crystal & symmetry & experimental value & theory & result \\
\hline
LaScHfPt$_2$ & I$\bar{4}$m2, tetragonal & - & DFT (r2SCAN) & elastic stiffness C11 175 GPa; elastic stiffness C12 75.5 GPa; elastic stiffness C13 91.9 GPa; elastic stiffness C33 149 GPa; elastic stiffness C44 15.6 GPa; elastic stiffness C66 41.4 GPa \\
Na$_2$Co$_5$Mo$_4$O$_{16}$Cl$_4$ & P$\bar{1}$, triclinic & Na2Co5Mo4O16Cl4 (C2/m): density = 3.92 g/cm³ (single crystal, X-ray density, X-ray diffraction) & r2SCAN+U & E_above_hull 1 meV per atom; calculated density 3.91 g/cc \\
B2 ScPt & - & band gap = 0 eV (CsCl type, a metal, no gap) & DFT (r2SCAN) & theoretical band gap in the presence of spin-orbit coupling 0.00 eV \\
AgGe$_4$Te$_5$ & I4/mmm, tetragonal & - & r2SCAN+rVV10 & interband part of Im ε(ω) at a photon energy of 3 eV 12; interband part of Im ε(ω) at a photon energy of 5 eV 2.4 \\
NaCd2MoF8 & Cmmm & - & r2SCAN+U & hole effective mass along the a axis 5.9 m_0; b-axis hole mass m$_h$,b 25 m_0; hole eff. mass (c direction) 34 m_0 \\
Cs3Li2PuBr8 & P-3m1 & - & r2SCAN+U & number of electrons in occupied 5p states per Cs atom 6.0; occupied Cs 5p band center relative to the valence band maximum -7.36 eV; number of electrons in occupied 6d states per Pu atom 2.0; number of electrons in occupied 5f states per Pu atom 5.3; occupied Pu 5f band center relative to the valence band maximum -0.77 eV; number of electrons in occupied 4p states per Br atom 5.6 \\
Cr$_3$Mn$_3$B$_4$ & Amm2, orthorhombic & - & DFT (r2SCAN) & ⟨V$_{Bader}$⟩(Cr) 8.9 Å3; ⟨V$_{Bader}$⟩(Mn) 9.5 Å3; ⟨V$_{Bader}$⟩(B) 8.6 Å3 \\
TaCoIrZn & F-43m & - & DFT (r2SCAN) & ħω_p (intraband, unscreened) 3.00 eV; lowest plasmon excitation energy 16.21 eV; total solar absorptance of an opaque surface 51 %; VLT (10 nm film) 20 %; mean imaginary dielectric constant ε₂ due to interband transitions at wavelengths of 800 to 2500 nm 21 \\
NaYF4 & P4/mmm & - & DFT (r2SCAN) & electron density-of-states effective mass 0.71 m_0; CB effective density of states at 300 K 1.5e+19 per cm³; energy difference between the first and second conduction bands 0.07 eV; effective mass of holes 2.8 m_0; hole density-of-states effective mass 3.6 m_0; 300 K effective density of valence-band states N$_V$ 1.7e+20 per cm³ \\
AuAlS2 & P63/mmc & - & DFT (r2SCAN) & B$_0$ 88 GPa \\
Mn5Si3-type Zr$_5$Si$_3$ & P6$_3$/mcm, hexagonal & - & DFT (r2SCAN) & 400–700 nm absorption cross section per volume of a sphere in water in the small-particle limit 14 μm²/μm³; 700–1350 nm absorption cross section per volume of a sphere in water in the small-particle limit 4.7 μm²/μm³ \\
Y$_4$Rh$_2$Au & R$\bar{3}$m, rhombohedral & - & DFT (r2SCAN) & 400–700 nm absorption cross section per volume of a sphere in water in the small-particle limit 22 μm²/μm³; 700–1350 nm absorption cross section per volume of a sphere in water in the small-particle limit 6.9 μm²/μm³ \\
C$_{20}$H$_8$N$_2$S$_4$ & P2$_1$, monoclinic & - & hybrid DFT (HSE06) & theoretical band gap 2.44 eV \\
C$_9$H$_{11}$Cu$_2$N$_{15}$ & P$\bar{1}$, triclinic & - & hybrid DFT (HSE06) & max. abs. magnetic moment per Cu atom (within atomic spheres) 0.70 μ_B \\
NiCoP2O7 & C2 & - & r2SCAN+U & largest local spin moment inside an integration sphere 2.64 μ_B \\
Au$_6$InGe$_2$ & C2/m, monoclinic & - & DFT (r2SCAN) & number of electrons in occupied 4s states per Ge atom 1.7; DOS-weighted average of E − E$_F$ over occupied Ge 4s states -8.35 eV; number of electrons in occupied 4p states per Ge atom 2.7; DOS-weighted average of E − E$_F$ over occupied Ge 4p states -3.93 eV \\
Ni8Ge & I4/mmm & - & DFT (r2SCAN) & volume 10.8 Å^3/atom \\
C$_{12}$H$_{14}$O$_4$S$_3$ & P$\bar{1}$, triclinic & - & r2SCAN+rVV10 & volume 9.8 Å^3/atom \\
Zr$_2$MoIr & Fm$\bar{3}$m, cubic & - & DFT (r2SCAN) & 400–700 nm absorption cross section per volume of a sphere in water in the small-particle limit 8.8 μm²/μm³; 700–1350 nm absorption cross section per volume of a sphere in water in the small-particle limit 4.9 μm²/μm³ \\
Ca$_6$AlSb$_2$ & P$\bar{6}$2m, hexagonal & - & r2SCAN+rVV10 & total m$_s$ (with SOC) 0.97 μB per formula unit \\
Sr$_2$ZnF$_6$ & Cmce, orthorhombic & - & DFT (r2SCAN) & volume 14.0 Å^3/atom \\
K$_3$PuI$_6$ & P2$_1$/c, monoclinic & - & r2SCAN+U & ⟨V$_{Bader}$⟩(K) 24.0 Å3; ⟨V$_{Bader}$⟩(Pu) 23.0 Å3; ⟨V$_{Bader}$⟩(I) 59.5 Å3 \\
Sc$_4$Se$_2$S & Cmmm, orthorhombic & - & DFT (r2SCAN) & (ρλ)_max (worst transport axis) 41.4 ×10⁻¹⁶ Ω m² \\
Au$_7$GaBi$_2$ & P$\bar{4}$m2, tetragonal & - & DFT (r2SCAN) & number of electrons in occupied 6s states per Bi atom 2.0; DOS-weighted average of E − E$_F$ over occupied Bi 6s states -11.10 eV; number of electrons in occupied 6p states per Bi atom 3.1; DOS-weighted average of E − E$_F$ over occupied Bi 6p states -3.47 eV \\